First-principles data

Q: What does r2SCAN+rVV10 give for the band of the antisymmetric Ru-C stretch of CH2 bonded to three Ru (the lower in wavenumber of 2 such; one mode per cell) at the reacting site after the step Me* → CH2* + H* (earlier: Me is adsorbed alone) on uncovered (0001) face of ruthenium (slab model with a cell area of 1.0 nm²) (remark: not checked against measurements; the product may have lower forms)?
A: The integrated IR absorption intensity per cell, polarised along the surface normal is 0.2 km/mol.

Task: estimate the LAK on r2SCAN geometries result for an O atom (bonded to 1 In and 2 Ga; 2.75 Å from the defect) at an O vacancy holding one H (charge -1; as H on metal; the missing O was bonded to 2 Ga; nearest metals Ga at 1.4 Å, Ga at 1.7 Å, Ga at 2.6 Å, In at 2.9 Å and In at 3.5 Å) in amorphous In-Ga-O with In:Ga = 1:2 (remark: such values missed their lab check; a learned potential made the glass; metals trap two of the electrons, and in HSE06 such forms are almost never as stable as charge +1).
Answer: ¹⁷O quadrupolar coupling constant C_Q 4.99 MHz

Task: estimate the harmonic transition-state theory on rev-vdW-DF2 result for the formation of SiClCH3* and Cl* from adsorbed SiCl2CH3 on (010)-oriented ScSi with Sc/Si surface termination (Miller indices for c < a < b) (remark: this method missed its lab check on barriers; no saddle was found on the path; a reactant or product has no intact minimum; further bonds break past the saddle).
Answer: log10(k1/s⁻¹), forward step, T = 200 °C 12.9, log10(k1/s⁻¹), forward step, T = 300 °C 13.0 and log10(k1/s⁻¹), forward step, T = 400 °C 13.1

Task: estimate the rev-vdW-DF2 result for a single Ge adatom on bare wurtzite ZnO(10-10) (remark: the same calculation in r2SCAN+rVV10 missed its lab check on barriers; the adatom is metastable, as it's lower once it enters or rearranges the surface).
Answer: ΔE_hop, easy direction 0.160 eV and hopping barrier in the direction with the second-lowest diffusion barrier 1.442 eV

Task: estimate the HSE06 result for the point defect C_O in rutile (O2Ti) (chemical potentials referenced to the elemental phases) (remark: an unsure finite-size correction; not checked against measurements).
Answer: E_form (EF at midgap) -0.35 eV

Q: What does LDA give for Hf0.5Zr0.5O2:Tm (Pca2₁, 12.5% cation-site substitution, 3.12% of O sites vacant for charge balance) (zero stress, one Hf14Zr14Tm4O62 special quasirandom structure (SQS)) (remark: not checked against measurements)?
A: The cell length a is 5.189 Å, the unit-cell edge b is 5.030 Å and the lattice parameter c is 5.070 Å.

Q: What does PBEsol at r2SCAN's lattice give for the (O_P–O_P) defect complex in InP (charge +2, C2v symmetry, local vibrational mode: the 2nd highest of 6, shared by the defect's O and O) (remark: the structure may be metastable in r2SCAN)?
A: The vibrational wavenumber in the harmonic approximation using a cell with 64 sites and a single k point is 383 cm-1.

Task: estimate the r2SCAN on HSE06 geometries result for Mn on Al's site in wurtzite AlN [P63mc] (charge -1, spin 5/2, about C3v symmetry).
Answer: integrated spin density summed over all Al sites 0.14 electrons, integrated spin density summed over all Mn sites 4.44 electrons and integrated spin density summed over all N sites 0.42 electrons

Task: estimate the PW6B95-D3(BJ)//ωB97X-D3(BJ) result for the gas-phase protolysis TaH3Cp2 + N2H4 → TaH3(NH2NH)Cp + CpH (remark: the same calculation in ωB97M-V missed its lab check on transition metals' reaction enthalpies).
Answer: enthalpy of reaction at 298 K 99.2 kJ mol⁻¹

Q: What does HSE06 give for a near-interface oxygen vacancy at SiO2/4H-SiC(1-100) (interface 1, depth 4.4 Å into a-SiO2, 2 silicon neighbors) (remark: one site in one model; this method missed its lab check)?
A: The thermodynamic charge-state transition energy (+2/0) measured from the valence band top of 4H-SiC is 0.61 eV, the +2/0 charge-transition level with respect to the 4H-SiC CBM, positive below it is 2.52 eV, the +2/0 CTL referenced to the VBM of amorphous SiO2 is 2.88 eV and the trap depth below the conduction band of amorphous SiO2, +2/0 transition is 4.59 eV.

Q: What does rev-vdW-DF2 give for *HCOOH → *CHOH + *O on N(CH3)2*-precovered Mo(321), 3.6 N(CH3)2* nm⁻² (periodic surface cell of 1.11 square nanometres) (remark: this method missed its lab check on clean surfaces' barriers)?
A: The activation energy from the adsorbed reactant is 0.47 eV and the transition-state energy relative to that on the clean surface, both referenced to the gas phase is 0.35 eV.

Q: What does r2SCAN give for sulfur trapped by the rhodium vacancy in RhSi [No. 62] (S coordination: 4 Si + 1 Rh)?
A: The shortest S-Si interatomic distance is 2.19 Å, the shortest S-Rh interatomic distance is 2.38 Å and the S–vacancy distance (vacancy on the nearest ideal Rh site) is 0.65 Å.

Task: estimate the HSE06 (partly with r2SCAN force constants) + T-matrix and Boltzmann transport result for the point defect Nb_Ga in AsGa (defect charge +1, spin moment 1 μB, 1×10²⁰ defects per cm³, phonon-electron scattering not included) (remark: the same calculation in r2SCAN missed its lab check on dopants that give free carriers; the defect's scattering is probably a little low; leaves out scattering by the defect's spin or reorientation; from a small supercell, whose images affect the defect strongly).
Answer: lattice thermal conductivity κL at 300 K including only the force-constant perturbation of the defect 28.3 W/m-K

Task: estimate the r2SCAN result for an In atom (with a share of the trapped electrons; neighbours O at 2.20, 2.23, 2.26 and 2.45 Å; nearest metal Zn at 2.65 Å; 3.23 Å from the defect) at interstitial H (charge -1; as a hydroxyl; nearest metals Zn at 2.5 Å, Zn at 2.6 Å, In at 2.8 Å, Ga at 3.0 Å and In at 3.2 Å) in In-Ga-Zn oxide (amorphous, 2:1:3 metal atomic ratio) (remark: such values missed their lab check, which had only other elements; a learned potential made the glass; it may ionize in a larger cell; metals trap two of the electrons, and in HSE06 such forms are almost never as stable as charge +1; includes a lasting rearrangement of the glass).
Answer: ¹¹⁵In quadrupolar coupling constant C_Q -297 MHz and ηQ 0.43

Task: estimate the HSE06//r2SCAN+rVV10 result for a rearranged form of hydroxylated tetragonal SrTiO3(001), SrO-ended, with OH that bridge two Sr and lattice OH, after replacing 6.6 OH per nm² by Br (1.21 nm² cell) (remark: a rebuilt layer, which a real surface needn't reach).
Answer: E_VBM − E_vac for the upper half of the slab -7.38 eV and lowest empty level of the top half of the slab, measured from vacuum -4.58 eV

Q: What does PBEsol ΔSCF on HSE06 geometries give for an Al atom (bonded to 4 O at 1.76 to 1.86 Å and 1 F at 1.91 Å; bonded to the added F; 0.2 Å into the amorphous InGaZnO4 from the interface) at an O vacancy with added F (charge +1; 0.7 Å into the amorphous Al2O3 from the interface) in a stack of amorphous Al2O3/amorphous InGaZnO4 heterostructure (remark: atoms' shifts narrowly missed their lab check; one small model of the interface; includes a wider rearrangement of the stack; the frozen core made Al's shifts 12% off in test molecules; the band offset between the layers probably has the wrong sign)?
A: The Al 2p binding energy shift relative to the average inside the defect-free amorphous Al2O3 is 0.00 eV, the initial-state contribution to the Al 2p core-level shift relative to the mean line position inside defect-free amorphous Al2O3 is 0.13 eV and the final-state shift ΔEFS(Al 2p) vs. the mean line inside a-Al2O3 without the defect is -0.13 eV.

Task: estimate the rev-vdW-DF2 result for Al(CH3)3 adsorbed on Rh(111) precovered with 1.9 acac per nm² (1.57 nm² cell, acac: acetylacetonate) (remark: this method missed its lab check on clean surfaces; an adsorbed state may be short-lived).
Answer: adsorption energy ΔE_ads (exothermic negative) -1.95 eV

Task: estimate the HSE06 on r2SCAN geometries result for an O atom (bonded to 4 Ga; 3.53 Å from the defect) at an O vacancy holding one H (charge +1; as H on metal; the missing O was bonded to 3 Ga; nearest metals Ga at 1.9 Å, Ga at 2.1 Å, Ga at 2.1 Å, Ga at 3.0 Å and Ga at 3.2 Å) in Ga2O3 (amorphous) (remark: such values missed their lab check; a learned potential made the glass; the sign means little, as η is near 1).
Answer: ¹⁷O quadrupolar coupling constant C_Q 2.32 MHz

Q: What does HISS give for a Si dangling bond (backed by two Si and one O) with P in place of the Si near the interface of SiO2 on Si0.75Ge0.25(001) strained to Si (Si0.75Ge0.25 side of interface 2, d = 0.8 Å) (remark: one site in one model; not checked against measurements)?
A: The passivation reaction energy (negative if exothermic) exchanging atoms with black P and Si (Fermi level at mid-gap of Si0.75Ge0.25) is -0.20 eV.

Q: What does PBEsol give for Pt migration by the interstitial mechanism in cubic Y2O3 [Ia-3] (path: the lowest for long-range travel, charge +2) (remark: a rival form or path lies close; not checked against measurements)?
A: The lowest principal component of the activation elastic dipole tensor, transition state minus the orientation average of the ground state (positive if the crystal expands) is -15.0 eV, the intermediate principal value of the saddle-point elastic dipole tensor relative to the orientation-averaged ground state (positive = expansive) is -3.0 eV and the largest eigenvalue of ΔPij = Pij(saddle) − ⟨Pij(ground state)⟩ averaged over orientations (positive for lattice expansion) is 7.8 eV.

Q: What does r2SCAN on HSE06 geometries give for the (N_O–F_O) defect complex in corundum (Al2O3) (charge -1, spin 1/2, about C1 symmetry, nucleus: O with 4 Al at 1.84 to 2.09 Å, 2.09 Å from the atom with the most spin) (remark: this charge is never the stable one; in a test radical the isotropic part was over 25% off the all-electron value)?
A: The isotropic ¹⁷O hyperfine constant A_iso is -61.8 MHz and the anisotropic part b of the ¹⁷O hyperfine interaction (A∥ = a_iso + 2b) is -3.78 MHz.

Q: What does r2SCAN give for an O atom (bonded to 3 In and 1 Zn; 2.95 Å from the defect) at an O vacancy with one H 2.0 Å away (charge -1; as H on metal; the missing O was bonded to 3 In and 1 Zn; the metals nearest to the vacant site are Zn at 1.5 Å, In at 2.0 Å, In at 2.3 Å, In at 2.8 Å and In at 3.0 Å) in amorphous In-Zn-O with In:Zn = 1:1 (remark: not checked against measurements; a learned potential made the glass; it may ionize in a larger cell; metals trap two of the electrons, and in HSE06 such forms are almost never as stable as charge +1; without the cell's charged background, about 0.2 eV higher per unit of positive charge; with the core hole its sign may differ)?
A: The O 1s XPS binding energy shift (initial-state approximation) referenced to the mean of all O sites in the defect-free film is 0.31 eV and the O 1s BE shift (initial state only, same atom, defective minus pristine) is 0.06 eV.

Q: What does r2SCAN+rVV10 give for an orthorhombic (Pca2_1) Hf0.5Zr0.5O2(001) ferroelectric capacitor with Au(110) electrodes at zero bias (fcc gold strained onto a cation-ordered film of 8 cation planes, sharp-interface monodomain model, polarization relative to the cubic CaF₂-type structure, first plane at the tail of the polarization vector) (remark: not checked against measurements; the electrode is strained by up to 6.0%; an electrode reconstructed)?
A: The out-of-plane polar cation–anion displacement in cation layer 2 is 0.36 Å, the out-of-plane polar cation–anion displacement in cation layer 3 is 0.29 Å, the out-of-plane polar cation–anion displacement in cation layer 4 is 0.30 Å, the out-of-plane polar cation–anion displacement in cation layer 5 is 0.30 Å, the out-of-plane polar cation–anion displacement in cation layer 6 is 0.31 Å and the out-of-plane polar cation–anion displacement in cation layer 7 is 0.35 Å.

Q: What does HISS give for interstitial Ni in monoclinic HfO2 [P21/c] (net spin 0 μB at charge +2 and 1 μB at charge +1) (remark: this method missed its lab check)?
A: The trap level Et − Ev (+/2+) is 3.22 eV and the trap depth Ec − Et (+/2+) is 3.35 eV.